First-principles data

a missing nitrogen atom with 2 added hydrogen atoms near the interface of Si3N4 with the polar faces of Al0.25Ga0.75N (1.2 Å into the a-Si3N4 layer from interface 1 with the (0001) metal face of Al0.25Ga0.75N) was studied in r2SCAN meta-GGA (remark: one site in one model; a metastable level in HSE06; the defect moves or rebonds away from this site; the same calculation in HSE06 missed its lab check), where its transition level above valence band of Al0.25Ga0.75N (+3/+2) equals 1.50 eV.

an Al vacancy near the SiO2/polar-Al0.25Ga0.75N interfaces (IF 1, metal-face (0001) Al0.25Ga0.75N against SiO2, depth 5.8 Å in Al0.25Ga0.75N, NN: 4 N) was studied in TASK (remark: one site in one model; a metastable level in HSE06; the defect moves or rebonds away from this site; not converged with the cell's size; a broken-symmetry spin state; the same calculation in HSE06 missed its lab check), where its transition level above valence band of Al0.25Ga0.75N (+2/+1) equals 0.37 eV.

Within HSE06 hybrid DFT, N-on-O substitution close to the Al2O3/Al0.25Ga0.75N(0001) heterointerface (a-Al2O3/Al0.25Ga0.75N(0001) Ga-face, interface 1, 4.7 Å into the a-Al2O3, site bonded to 3 Al) (remark: one site in one model; this method missed its lab check) is found to have a transition level above valence band of Al0.25Ga0.75N (0/-1) of 1.33 eV, a transition level below conduction band of Al0.25Ga0.75N (0/-1) of 2.38 eV, a transition level above valence band of amorphous Al2O3 (0/-1) of 1.93 eV and a transition level below conduction band of amorphous Al2O3 (0/-1) of 3.51 eV.